First-principles data

gas-phase dissociative ionization e⁻ + Pt(OH)(dmap) → Pt(OH)⁺ + dmap + 2 e⁻, dmap: 1-dimethylamino-2-propoxo by PBE0-D3(BJ)//ωB97X-D3(BJ) (remark: not checked against measurements) → thermochemical threshold energy at 0 K 13.10 eV
amorphous In-Ga-Zn oxide (In:Ga:Zn = 1:3:6), O atom (bonded to 2 In and 2 Zn; 3.38 Å from the defect) at an O vacancy (charge +2; the missing O was bonded to 1 Ga and 3 Zn; nearest metals Zn at 2.0 Å, Zn at 2.0 Å, Ga at 2.2 Å, Zn at 2.8 Å and Ga at 3.0 Å) by r²SCAN (remark: such values missed their lab check; a learned potential made the glass; includes a lasting rearrangement of the glass) → quadrupole coupling C_Q of ¹⁷O 1.38 MHz, field-gradient asymmetry η 0.71
pristine β-Ga2O3(010), surface Ga atom (bonded to 3 O, and to N of the adsorbate; 0.2 Å below the adsorbate-free surface's top heavy atom; one of 3 alike) beside intact adsorbed HfCp(NMe2)3, θ = 0.73 nm⁻² by r2SCAN on r2SCAN+rVV10 geometries (remark: the surface is metastable, as it has a lower form; partly dissociated, with a bond stretched by over 18%; a bond of the surface opens) → Bader charge of Ga (ground state) 1.82 e, Bader charge of Ga (with the core hole, counting its charge) 2.15 e, range of the initial-state Ga 2p3/2 shifts over the like atoms (highest less lowest) 0.46 eV
α-cristobalite SiO2(101) with 2.4 OSiMe3 and 2.4 OH per nm², N atom (in a molecule with no bond to the surface; bonded to 2 C and Si; one of 3 alike) of intact adsorbed SiH(NMe2)3, coverage 0.61 per nm² by r2SCAN ΔSCF on r2SCAN+rVV10 geometries (remark: not checked against measurements; one of several forms of this termination) → core-level N 1s binding-energy shift (relative to N bonded to 2 C and Si in gaseous SiH(NMe2)3) -0.28 eV, initial-state part of the N 1s shift (relative to N bonded to 2 C and Si in gaseous SiH(NMe2)3) 0.41 eV, final-state (screening) part of the N 1s shift (relative to N bonded to 2 C and Si in gaseous SiH(NMe2)3) -0.69 eV
wet chemical oxidation of the Si-Sn bond in SiGeSn (cluster model SiH3-SnH3) by HO2⁻ in water, 3 extra explicit H2O, [etchant] = 1 M, multistep oxidation pathway by r2SCAN-D4/SMD//B3LYP-D4 (remark: this method missed its lab check; no saddle was found, so a constrained structure stands in for it; in ωB97M-V/SMD it lies below a neighboring minimum, so is no barrier from that side) → Gibbs energy of the second transition state relative to the separated reactants (Si-Sn breaks, 25 °C) 13.5 kJ/mol
a single Cr adatom at a B step (with a triangular microfacet) of Pd(111) by RPBE (remark: the adatom is metastable, as it's lower once it enters or rearranges the surface; the slab's magnetism may be an artefact) → energy at the step's foot relative to the terrace -0.785 eV
initially clean Si(100)-p(2×2) buckled-dimer surface with F at a coverage of 13.5 × 10¹⁴ cm⁻², one impact of a neutral 25 eV Ne atom, normal-incidence trajectory, lateral offset 0.72 Å from F (1.0 Å above top) and 1.81 Å from Si (0.2 Å below top), T = 0 K by r2SCAN molecular dynamics (remark: not checked against measurements; one trajectory, not a mean) → number of the slab's bonds left broken (between the atoms that remain, after relaxing) 4, number of new bonds in the slab (between the atoms that remain, after relaxing) 4
amorphous HfO2/amorphous SiO2 stack sandwiched between TiN(001) electrodes with 1.7 additional oxygen atoms/nm², Si atom (bonded to 3 O at 1.61 to 1.67 Å and 1 Si at 2.41 Å; 1.5 Å from the defect's centre; 4.2 Å into the amorphous SiO2 from the electrode's outer plane) at an O vacancy (4.1 Å into the amorphous SiO2 from the electrode's outer plane) in a stack by PBEsol ΔSCF on r2SCAN geometries (remark: atoms' shifts narrowly missed their lab check; one small model of the interface; the stack has a lower, rebuilt form; the oxide's binding energies are probably too high) → core-level Si 2p binding energy (from the Fermi level, calibrated to one measured line) 102.98 eV
Nb_2 cluster on a 1T-SnS2 monolayer, most stable structure found, including reactions with the surface by HSE06+D3(BJ)//r2SCAN+rVV10 (remark: the same calculation in r2SCAN+rVV10 missed its lab check; it reacts with the surface, and a lower structure may well be missing) → binding energy per atom against isolated adatoms (positive if bound) 0.65 eV, binding energy per atom against free atoms (positive if bound) 6.54 eV
Si3Ge:Zn (P-4m2, [Zn] = 7.5×10²⁰ cm⁻³, 6.25% of Ge sites), atomically ordered alloy, neutral dopants on a regular lattice, r2SCAN cell of the dopant-free crystal, SOC off by HSE06 on r2SCAN geometries (remark: not checked against measurements) → Fermi level below the valence band edge (undoped host with as many holes in rigid bands) 0.423 eV, density of states at the Fermi level (undoped host with as many holes in rigid bands) 5.9e+21 per eV per cm³
splitting of HCOOH* into HCO* and OH* on the (321) face of molybdenum with preadsorbed iodine at 5.4 × 10¹⁴ cm⁻², surface cell area 1.11 nm² by rev-vdW-DF2 (remark: this method missed its lab check on clean surfaces' barriers; the layer rearranges into a higher form than its reference, and a lower one may exist) → activation barrier from the adsorbed reactant 0.38 eV, reverse activation barrier from the separately adsorbed products 1.91 eV, energy of the transition state less that on the clean surface, both relative to the gas 1.38 eV
interstitial H in amorphous In-Sc oxide (In:Sc = 5:1) by r²SCAN (remark: a learned potential made the glass; not checked against measurements; the RPA puts such levels lower in energy; some of its traps are shallow in r2SCAN, and may ionise in a larger cell) → standard deviation over sites of the transition level (+1/-1) 0.24 eV, standard deviation over sites of the transition level (+1/-1, after any downhill hop at each charge) 0.27 eV
hydroxylated m-ZrO2(-111) at a bridging OH coverage of 4.5 nm⁻², O atom (bonded to H and O, and to Zr of the surface; donating an H bond to O) of intact adsorbed H2O2, θ = 0.75 nm⁻² by r2SCAN ΔSCF on r2SCAN+rVV10 geometries (remark: its lab check passed, but had no case like this; at best metastable, as a reacted form is lower; a bond of the surface opens) → initial-state part of the O 1s shift (relative to the substrate's own line) 2.10 eV
protolytic elimination of CH4 from In(CH3)2(NH2) + NH3 to form In(CH3)(NH2)2 in the gas phase by r2SCAN-D4//ωB97X-D3(BJ) → reaction enthalpy at 298 K -33.4 kJ/mol
fluorinated m-ZrO2(-111) with 18.0 F/nm², reaction ZrCl4* → Zr vacancy + ZrCl4(g) at a top Zr atom (originally bonded to 6 F; already out on the surface, 6.4 Å from its lattice site), restructured surface, 1.33 nm² supercell by RPBE//r2SCAN+rVV10 (remark: not checked against measurements; a state may be metastable; the surface has many rebuilt forms, and lower ones may exist; the surface is metastable, as it has a lower form) → desorption energy of the etch product 0.01 eV
cubic diamond (C), substitutional Y atom (Y_{C}), charge 0, spin 1/2, about Cs symmetry, nucleus: C with 4 C at 1.51 to 1.56 Å, 2.2 Å from the atom with the most spin, mean of 2 alike by DD-PBE0 on HSE06 geometries → isotropic ¹³C hyperfine coupling a 25.3 MHz, axial ¹³C hyperfine coupling b (A∥ = a + 2b) 2.63 MHz, net spin on the atom (in its Voronoi cell) 0.022 electrons
polar orthorhombic HfO2 (Pca21, No. 29), N replacing O (N_{O}), at the O site with 3 Hf neighbors (average distance 2.10 Å), spin moment 1 μB in the 0 charge state and 0 μB in the -1 charge state, with the -1 charge state in a metastable structure by HISS → mass-weighted displacement ΔQ between the charge states (0/-1) 3.05 amu^½ Å, largest displacement of an atom between the charge states (0/-1) 0.13 Å
interstitially incorporated V in amorphous W39Si23N38, initially placed in the largest voids and relaxed, averaged over sites by r²SCAN (remark: this method missed its lab check; a learned potential made the glass; the glass settled further at some sites; single hops understate the barrier to diffusion) → barrier of the easiest single hop 1.60 eV, solution energy at the easiest hop's saddle (against bulk V) 0.81 eV
O vacancy in the vicinity of the a-HfO2/a-La2O3 interface, a-HfO2 side, 5.2 Å from interface 2, site with 3 Hf nearest neighbors by HSE06 (remark: one site in one model) → net spin moment (charge state 0) 0.00 μB, shortest distance across the vacancy, Hf-Hf (charge state 0) 3.16 Å
a Ge dangling bond (backed by two Ge and one O) near the interface of Al2O3 on Ge(001), 0.9 Å into the Ge from interface 1, the upper (001) face of Ge against Al2O3, total charge 0, reaction: Ge• + HF → Ge-F + H by HISS (remark: one path at one site in one model; not checked against measurements) → reaction energy from separated reactants to separated products 0.85 eV
vacancy-compensated Nd-doped Pca2₁ HfO2, Nd on 6.25% of cation sites and vacancies on 1.56% of O sites, (001) film, 0% biaxial strain, Hf30Nd2O63 SQS cell, homogeneous polarization switching via Pbcm with O crossing the cation planes by r2SCAN+rVV10 (remark: not checked against measurements) → switching barrier 156.8 meV per formula unit, energy of the reversed state relative to the start, with the dopants left in place 4.9 meV per formula unit, spontaneous polarization (half the charge switched along c) 66.6 μC/cm²
one niobium atom incorporated on the titanium sublattice of TiSi at 0.8 Å below the Si/Ti-terminated (210) face, cell axes ordered b < c < a by rev-vdW-DF2 → height of Nb above the clean surface's top atoms -0.86 Å, displacement of Nb from the lattice site 0.03 Å, distance from Nb to the nearest Si 2.52 Å, distance from Nb to the nearest Ti 3.14 Å, Bader charge of Nb 0.74 e, largest displacement of a host atom 0.04 Å
β-Si3N4, O replacing N paired with a missing N atom (O_{N}–V_{N}), 3-fold Si-coordinated N site (mean distance 1.73 Å) and 3-fold Si-coordinated N site (mean distance 1.74 Å), total magnetic moment 0 μB for q = 0 and 1 μB for q = -1, metastable configuration for q = 0 by HSE06 → transition level above valence band (0/-1) 3.31 eV, transition level below conduction band (0/-1) 2.46 eV
substitutional F on the O site in amorphous In-Zn-O (In:Zn = 2:1), charge +1, as a fluoride ion, with F bonded to Zn at 2.20 Å, In at 2.23 Å, Zn at 2.48 Å, In at 2.55 Å by r²SCAN (remark: a learned potential made the glass) → highest harmonic wavenumber of the defect's atoms, with the host held 280 cm-1, Bader charge of that F -0.81 e